rhombohedral Ni₃S₂(0001) surface, thickness t = 7.0 Å by DFT-LDA => work function 5.6 eV
Heusler GdPd₂In(110) surface, thickness t = 7.1 Å by GGA-PBEsol => work function 3.6 eV